r²SCAN+rVV10 predicts that HoBi (space group Fm-3m) has a root-mean-square displacement of Ho along one axis at 0 K of 0.036 Å and a root-mean-square displacement of Bi along one axis at 0 K of 0.032 Å.
r²SCAN+U predicts that Ba2Fe3O8 (space group P-1) (300 K) has a median free path of the heat carriers of 24 nm, a median group velocity v_g of the heat carriers of 2.7 km/s and a τ_median of heat-conducting phonons of 8.4 ps.
HSE06+SOC predicts that holes in C2H3KN8O2 (space group P-1) (remark: The holes are so heavy that they may hop rather than move in bands, which the calculation assumes) has a S (600 K, doping 1e+18 cm⁻³) of 742 μV K⁻¹, a S (600 K, doping 1e+19 cm⁻³) of 543 μV K⁻¹, a S (600 K, doping 1e+20 cm⁻³) of 345 μV K⁻¹ and a S (600 K, doping 1e+21 cm⁻³) of 144 μV K⁻¹.
r²SCAN+SOC predicts that holes in Ag2PdP2O7 (space group C2/c) (remark: The undoped crystal's own electrons and holes change the coefficient by 10 μV/K or more up to 10¹⁸ per cm³ at 900 K, and the second set's often at heavier doping and lower temperature too. Those values hang on the gap, and on giving electrons and holes the same relaxation time. r2SCAN usually makes a gap too narrow. HSE06 gives these bands a gap of 3.13 eV) has a maximum power factor divided by relaxation time at 300 K of 8.1 ×10¹⁰ W/(m K² s), a maximum power factor divided by relaxation time at 600 K of 11 ×10¹⁰ W/(m K² s) and a maximum power factor divided by relaxation time at 900 K of 11 ×10¹⁰ W/(m K² s).
r²SCAN predicts that SrAlIO6 (space group P-31c) (remark: without LO-TO splitting) has a highest phonon wavenumber at q = 0 (without LO–TO splitting) of 790 cm⁻¹.
r²SCAN gives β1-NiZn a plasma frequency ω_p of 6.5 eV, a root-mean-square Fermi velocity of 0.83 ×10⁶ m/s, a total density of states at E_F (spin up + spin down) of 0.27 per eV per atom, a total e–ph coupling constant of 0.13, an electron–phonon transport coupling constant λ_tr of 0.15 and a phonon energy at which the cumulative transport electron-phonon coupling reaches half its total of 17 meV.
r²SCAN predicts that NaNbO3 (space group R3c) (remark: signs depend on the cell's orientation) has a bare electronic contribution to r33 of 3.85 pm/V, a bare electronic contribution to r51 of 1.82 pm/V, a bare electronic contribution to r13 of 1.69 pm/V and a bare electronic contribution to r22 of 0.60 pm/V.
PBEsol+SOC predicts that LaMg2Sb2 (space group P-3m1) has an a-axis resistivity at 300 K of 33 μΩ-cm and a ρ_c(300 K) of 360 μΩ-cm.
HSE06 predicts that holes in LiPrGe (space group P-62m) has a maximum power factor divided by relaxation time at 300 K of 17 ×10¹⁰ W/(m K² s), a maximum power factor divided by relaxation time at 600 K of 39 ×10¹⁰ W/(m K² s) and a maximum power factor divided by relaxation time at 900 K of 56 ×10¹⁰ W/(m K² s).
r²SCAN gives α-Mg2SiO4 (600 K) a frequency ω at which the normalized cumulative κ_L reaches 50% of 122 cm⁻¹ and a frequency ω at which the normalized cumulative κ_L reaches 90% of 267 cm⁻¹.
r²SCAN gives MgGa2SnO6 (space group R3) an elastic modulus c11 of 346 GPa, an elastic modulus c12 of 155 GPa, an elastic modulus c13 of 110 GPa, an elastic modulus c33 of 308 GPa, an elastic modulus c44 of 79.7 GPa and an elastic modulus c14 of 17.7 GPa.
r²SCAN gives Nb2Co2GaBi (space group I-42d) a phonon free energy F_ph(50 K) of 35 meV per atom, a phonon free energy F_ph(100 K) of 33 meV per atom, a phonon free energy F_ph(200 K) of 17 meV per atom, a phonon free energy F_ph(298 K) of -9 meV per atom, a phonon free energy F_ph(600 K) of -131 meV per atom and a phonon free energy F_ph(1000 K) of -352 meV per atom.